First-principles data

Compound, Space group, Theory, net spin moment [μB per atom]
Na2LiMnH6, P-3m1, HSE06, 0.20